Calculated properties

TASK gives an N vacancy near the Si₃N₄-on-Si(001) interface after H addition to the defect (2.1 Å into the amorphous Si3N4 from interface 1) (remark: one site in one model; a metastable level in HSE06; the passivant doesn't stay bonded at the defect; the defect moves or rebonds away from this site; the same calculation in HSE06 missed its lab check) a defect level (+2/+1) above E_V of silicon of 0.49 eV. DFT (r2SCAN) gives Se-site Si (Si_Se) in MgZn₇Se₈ (F-43m, cubic) (an ordered alloy, on the 16e site with 4 Zn neighbours at a mean 2.47 Å) a Si–Zn nearest-neighbour bond length for charge -1 of 2.32 Å, a Si off-site displacement, q = -1 of 0.07 Å, a Si–Zn nearest-neighbour bond length for charge -2 of 2.29 Å and a Si off-site displacement, q = -2 of 0.02 Å. HSE06 on r2SCAN geometries gives an In atom (with a share of the trapped electrons; neighbours O at 2.10, 2.12, 2.21 and 2.25 Å; H at 2.35 Å; nearest metal In at 2.99 Å; 1.93 Å from the defect) at an O vacancy with one H 2.5 Å away (charge -1; as H on metal; the missing O was bonded to 4 In; the metals nearest to the vacant site are In at 1.9 Å, In at 2.0 Å, In at 2.0 Å, In at 2.4 Å and In at 3.7 Å) in In-Ga-Zn oxide (amorphous, 4:1:1 metal atomic ratio) (remark: such values missed their lab check, which had only other elements; a learned potential made the glass; the structure isn't a minimum in HSE06; it may ionize in a larger cell; metals trap two of the electrons, and in HSE06 such forms are almost never as stable as charge +1; includes a lasting rearrangement of the glass) a QCC C_Q for In-115 of -216 MHz and an asymmetry parameter of the nuclear quadrupole interaction of 0.45. CCSD(T)//ωB97X-D3(BJ) gives the homogeneous gas-phase silylation step GeH₄ + SiH₂Cl₂ → GeH₃SiHCl₂ + H₂ (remark: not checked against measurements) a ΔH_rxn at 298 K of 1.1 kJ mol⁻¹. rev-vdW-DF2 gives the band of the C-H stretch of CH bonded to two C and Ru (4 modes per cell) at the reacting site before the step O-H* + O-Ru(EtCp)* → (O)2Ru* + EtCpH (earlier: Ru(EtCp)(dmpd) binds at O-H and loses dmpd as Hdmpd; dmpd = 2,4-dimethylpentadienyl) on amorphous SiO₂ with a surface OH density of 4.1 nm⁻² (1.5 nm² cell) (remark: not checked against measurements; one small patch, and a learned potential made the glass) an out-of-plane IR intensity per cell of 5.3 km/mol. DFT (PBEsol) predicts that the band of the antisymmetric N-H stretch of NH2 bonded to Hf (2 modes per cell) at the reacting site before the step N-H* + N-Hf(NH2)3* → (N)2Hf(NH2)2* + NH3 (earlier: HfCl4 binds at N-H and loses Cl as HCl, then NH3 replaces the grafted group's Cl with NH2, releasing HCl (three times)) on AlN(10-10) with 1 ML NH₂ atop surface Al and 1 ML H atop surface N (one per site) (0.9 nm² cell) (remark: not checked against measurements; another conformer than in r2SCAN+rVV10; rough, from few k-points) has an integrated IR absorption intensity per cell, summed over both in-plane polarisations of 13 km/mol. HSE06-D3(BJ)//r2SCAN+rVV10 predicts that a neutral Ga atom on Si's site in H-terminated Si(110) (1.25 nm² cell) (remark: its electronic state is in doubt; its k-points omit Γ, so the gap may be too wide) has a calculated slab E_g with surface states, Ga in layer 6 of 0.12 eV, a highest occupied level of the slab (with Ga in the sixth atomic layer, relative to vacuum) of -5.11 eV and a lowest unoccupied level of the slab (with Ga in the sixth atomic layer, relative to vacuum) of -5.00 eV. DD-r2SCAN + one-dimensional multiphonon theory with HSE06 coupling predicts that a vacancy of O next to interstitial H in HfZrO4 (Pc) (on the O site with 2 Hf + 1 Zr neighbours at a mean 2.11 Å, net spin 1 μB at charge +2 and 0 μB at charge +1, in a metastable form at charge +1) (remark: one charge is never the lowest (negative U); the pair isn't bound at some charges; from an extrapolated curve; other routes probably dominate; such values missed their lab check badly, and real capture can be far faster) has a σ_n(T = 300 K) for direct multiphonon capture of an electron at a defect of charge +2 of 4.6e-16 cm².